Calculated properties

HfAuAg in P4/mmm, (110) surface, 9.9 Å film by r2SCAN+SOC (remark: doubtful: it includes the strain energy of another functional's geometry) => surface energy 1.28 J/m2
CoIrPt₄Al₈ in #12 by r2SCAN => density 9.951 g/cm³, mean distance to the nearest neighbour 2.523 Å, lattice constant a 13.86 Å, lattice constant b 4.198 Å, lattice constant c 7.266 Å, β of the conventional cell 100.0 °
GeAs₂ in #55, 2D sheet, 1 layer by r2SCAN+D3(BJ) => hole mass (harmonic mean over directions) 0.592 m_e
La₃Cu₄P₄O₂ in #139 by r2SCAN+rVV10 => computed band gap 0.00 eV
Mg₃Rh₂Zn₄(100) surface in #12, 12.5 Å film by r2SCAN => mean distance to the nearest neighbour 2.629 Å, distance between the film's outermost nuclei 11.61 Å, shortest distance between two atoms 2.505 Å
BaPdRhCd in #31 by r2SCAN => density of states within about 0.4 eV of the Fermi level 0.594 states/eV per atom
Y2O2BrI in P4mm, sheet, 2 layers by r2SCAN+D3(BJ)-ATM => electron affinity 2.56 eV
SnSeO5 in C2/c by PBEsol => elastic Debye temperature 330.1 K
LaMnO3 in Pnma, neutral Mn-on-La antisite, 40-atom cell by PBEsol (remark: doubtful: the moment doesn't fit the electron count, so bands are partly filled on this k-mesh) => net spin moment of the cell 35.52 μB, largest spin moment on one atom 4.144 μB
Rb3NaRu2O8 in P-3m1, Cl substituting for O (2-fold site), 1 in 24 by PBEsol (remark: doubtful) => largest spin moment on one atom 1.241 μB
InAl₂AsSb₂ in #1, neutral indium vacancy (VIn) (site 1 of 2), 24-atom cell by HSE06 => computed widest gap near the Fermi level 0.401 eV, computed gap between filled and empty levels 0.000 eV
In₂GaAlSb₄ in #6 by HSE06 => computed widest gap near the Fermi level 0.590 eV, computed gap between filled and empty levels 0.590 eV
SrFe2OSe2 in Pmmn, P substituting for Se, 1 in 8 by r2SCAN (remark: not the ground state) => substitution energy 1.34 eV
FePd₃Cu(010) surface in #63, 8.9 Å film by r2SCAN => surface energy 1.51 J/m2
InGa2B2P5 in R3m, (11-20) surface, 7.3 Å film by mBEEF => ionization energy 5.53 eV
Pt₄SSe₇ in #156 by SOGGA => density of states within about 0.4 eV of the Fermi level 0.237 states/eV per atom